Simulation summary

| compound | symmetry | system | functional | remark | result | lab value |
|---|---|---|---|---|---|---|
| Au₃Se₂ | Cmm2 | in the Cu₃Se₂ lattice | GGA-PBE | - | near-Fermi-level density of states (DOS, window half-width ≈ 0.2 eV) 0.481 states/eV per atom | - |
| SnSi₄Ge₅ | I-4 | +2% strain along the [100] axis, no transverse cell relaxation | r2SCAN meta-GGA | - | harmonic mean of the directional hole effective masses 0.132 m₀; energy relative to the unstrained structure 3.729 meV per atom; longitudinal stress in uniaxial tension (+) or compression (−) 2.777 GPa | - |
| L10 NiCu | P4/mmm | +4.5% (100) biaxial strain | GGA-PBEsol | doubtful | near-Fermi-level density of states (DOS, window half-width ≈ 0.2 eV) 1.212 states/eV per atom | - |
| CuNiSb₂ | P-3m1 | - | DFT-LDA | - | near-Fermi-level density of states (DOS, window half-width ≈ 0.2 eV) 0.398 states/eV per atom; Fermi-surface average of v_F 7.024 10⁵ m/s | - |
| In₅BN₆ | Cm | - | GGA-PBE | - | mean B-site bond distance (CN = 4) 1.656 angstrom | - |
| HfZr₃WC₅ | R3m | - | vdW-DF-cx | doubtful: it includes the strain energy of another functional's geometry | heat of formation -0.8 eV/atom | - |
| Zn₄S₃Se | P3m1 | - | r2SCAN+D4 | - | cell volume per atom 20 Å³/atom | - |
| lithium niobite | P6₃/mmc | +1% (0001) biaxial strain | GGA-PBEsol | without LO-TO splitting | maximum zone-center phonon frequency (no LO-TO splitting) 691 cm⁻¹ | - |
| GeSiN₂O | Cc | at 4 GPa | PBE0 | - | calculated E_g 6.1 eV | - |
| rhombohedral silver antimony ditelluride | - | - | r2SCAN+rVV10 | doubtful: it includes the strain energy of another functional's geometry | relative total energy (P4/mmm phase taken as zero) -57.66 meV per atom | - |
| Ti₃GeO₈ | Cm | - | GGA-PBE | doubtful: it includes the strain energy of another functional's geometry | heat of formation -2.7 eV/atom | - |
| MnFeP₂ | Cc | - | AM05 | - | net magnetization 0.4 Bohr magnetons per atom | - |
| W₂PtAl₅ | P4/mmm | - | revPBE | - | near-Fermi-level density of states (DOS, window half-width ≈ 0.2 eV) 0.532 states/eV per atom | - |
| CaTiO3 | R3m | - | HSE06 hybrid DFT | - | calculated minimum direct energy gap 4.582 eV | CaTiO3 (orthorhombic perovskite, Pnma): smallest direct gap = 3.5 eV (Gamma-Gamma, approximate) |
| tetragonal rutile vanadium(IV) oxide | - | +1.6% biaxial strain in (100), no Poisson relaxation | GGA-PBEsol | - | near-Fermi-level density of states (DOS, window half-width ≈ 0.2 eV) 0.529 states/eV per atom; spin polarization near E_F 93.04 %; largest atomic spin magnetic moment 1.039 μB; energy relative to the unstrained structure 7.766 meV per atom; average in-plane normal stress (+ tensile, − compressive) 8.398 GPa | - |
| Si₂GeSn | P3m1 | - | r2SCAN meta-GGA | - | cell volume per atom 24 Å³/atom | - |
| WMoO₄ | Cm | at 2 GPa | rev-vdW-DF2 | - | harmonic mean of the directional hole effective masses 0.440 m₀ | - |
| AgCuZn₂ | P4/mmm | [110] axis strained uniaxially by +3% | WC | - | near-Fermi-level density of states (DOS, window half-width ≈ 0.2 eV) 0.255 states/eV per atom; Fermi-surface average of v_F 12.50 10⁵ m/s | - |
| BiSi₂NbO₈ | I-4m2 | - | PET-OMat-S (machine-learned potential) | - | cell volume per atom 12 Å³/atom | - |
| Hf₃TiO₈ | P2/m | at 3 GPa | GGA-PBE | - | a-axis length 4.771 angstrom; unit-cell parameter b 3.165 angstrom; lattice parameter c 9.549 angstrom; ρ_calc 8.193 g/cm3; mean NN distance 2.035 angstrom | - |
| Mg₆SnZnSe₈ | C2/m | - | GGA-PBE | - | calculated E_g 0.3 eV | - |
| LiMn5F12 | Cmmm | - | PBE+U | - | cell volume per atom 13 Å³/atom | - |
| ScBi2FeO6 | R3 | -1.2% uniaxial strain along [0001] | GGA-PBEsol | - | net magnetization 0.5 Bohr magnetons per atom | - |
| CuBe₄As₃ | P-6m2 | - | AM05 | - | near-Fermi-level density of states (DOS, window half-width ≈ 0.2 eV) 0.343 states/eV per atom | - |